DFT results

SOGGA gives substitutional C on the N site (site 6 of 8) in YScN2 (space group #25) (1 in every 16 substituted) (remark: doubtful) a net spin moment of the cell of 0.350 μB and a largest spin moment on one atom of 0.085 μB.

PBEsol gives substitutional Mg on the Nb site in lithium niobite (space group #194) (1 in every 8 substituted) (remark: doubtful) a net spin moment of the cell of 0.250 μB and a largest spin moment on one atom of 0.033 μB.

BEEF-vdW predicts that the neutral Al vacancy in Al2BiSbO8 (space group #65) (24-atom simulation cell) has a net spin moment of the cell of 2.97 μB and a largest spin moment on one atom of 0.456 μB.

HSE06 gives a neutral Ba vacancy (site 2 of 2) in Ba3ZrCr2O9 (space group P-3m1) (30-atom cell) a net spin moment of the cell of 6 μB and a largest spin moment on one atom of 2.032 μB.

rVV10 predicts that substitutional Li on the W site in 2H-tungsten diselenide (space group #194) (1 in every 18 substituted) (remark: doubtful: the moment doesn't fit the electron count, so bands are partly filled on this k-mesh) has a net spin moment of the cell of 1.999 μB and a largest spin moment on one atom of 0.148 μB.

LDA+U gives substitutional Sc on the Fe site in R-phase bismuth ferrite (1 in every 8 substituted) a net spin moment of the cell of 5.001 μB and a largest spin moment on one atom of 4.159 μB.

PBEsol gives substitutional H on the O site (site 2 of 3) in strontium stannate (space group #11) (1 in every 18 substituted) a net spin moment of the cell of 1 μB and a largest spin moment on one atom of 0.190 μB.

rVV10 gives Ni substituting for V (4-fold site) in β-V2O5 (space group P21/m) (1 in 8) a net spin moment of the cell of 1 μB and a largest spin moment on one atom of 0.477 μB.

r²SCAN predicts that the neutral Au vacancy in K3AuSn4 (space group #59) (32-atom simulation cell) (remark: doubtful) has a net spin moment of the cell of 0.134 μB and a largest spin moment on one atom of 0.045 μB.

PBEsol predicts that substitutional Ga on the W site (site 1 of 2) in gamma-tungsten trioxide (1 in every 8 substituted) (remark: doubtful) has a net spin moment of the cell of 3 μB.

r²SCAN predicts that substitutional Ce on the W site in tetragonal barium tungstate (1 in every 4 substituted) has a net spin moment of the cell of 2 μB and a largest spin moment on one atom of 0.435 μB.

r2SCAN+rVV10 predicts that substitutional Zn on the In site in In2MnZr2S6 (space group #12) (1 in every 6 substituted) (remark: not the ground state) has a net spin moment of the cell of 14 μB and a largest spin moment on one atom of 4.426 μB.

r²SCAN gives substitutional Co on the Fe site in Cs2RbFeF6 (space group #225) (1 in every 4 substituted) (remark: doubtful: the run may have ended in a false, metastable or unconverged electronic or spin state) a net spin moment of the cell of 15 μB.

r²SCAN gives the neutral H interstitial in chromium diarsenide (space group #34) (36-atom simulation cell) (remark: doubtful: the moment doesn't fit the electron count, so bands are partly filled on this k-mesh) a net spin moment of the cell of 0.537 μB and a largest spin moment on one atom of 2.659 μB.

PBEsol predicts that substitutional Cl on the S site in CsCeS2 (space group #166) (1 in every 14 substituted) (remark: doubtful: the moment doesn't fit the electron count, so bands are partly filled on this k-mesh) has a net spin moment of the cell of 7.762 μB and a largest spin moment on one atom of 0.983 μB.

N12 gives substitutional Ni on the Mn site in Mg3MnO4 (space group #65) (1 in every 8 substituted) a net spin moment of the cell of 3 μB and a largest spin moment on one atom of 4.332 μB.

r²SCAN predicts that Zn substituting for Mn in CaMnF5 (space group C2/c) (1 in 4) (remark: not the ground state) has a net spin moment of the cell of 11 μB and a largest spin moment on one atom of 3.158 μB.

HSEsol gives Cu substituting for Co in CoPt7 (space group Fm-3m) (1 in 4) (remark: doubtful) a net spin moment of the cell of 18.89 μB.

optB86b-vdW gives substitutional In on the Cd site (site 1 of 2) in Mg2BeCdS4 (space group #160) (1 in every 6 substituted) (remark: doubtful: the moment doesn't fit the electron count, so bands are partly filled on this k-mesh) a net spin moment of the cell of 0.778 μB and a largest spin moment on one atom of 0.204 μB.

r2SCAN+D3(BJ) predicts that a neutral Ca-on-Zr antisite defect in calcium hexafluorozirconate (space group #67) (32-atom simulation cell) has a net spin moment of the cell of 2 μB.

r²SCAN gives a neutral Br self-interstitial in LiBrF4 (space group #82) (48-atom simulation cell) (remark: doubtful) a net spin moment of the cell of 0.333 μB and a largest spin moment on one atom of 0.185 μB.

r²SCAN predicts that Ge substituting for Ni in L12 MnNi3 (space group Pm-3m) (1 in 24) (remark: doubtful) has a net spin moment of the cell of 43.54 μB.

PBEsol predicts that the neutral O interstitial in MgFe6P4 (space group #187) (33-atom simulation cell) (remark: doubtful) has a net spin moment of the cell of 0.442 μB.

PBEsol gives a neutral Ge-on-Mn antisite defect in orthorhombic Cu2MnGeS4 (32-atom simulation cell) a net spin moment of the cell of 15 μB and a largest spin moment on one atom of 4.003 μB.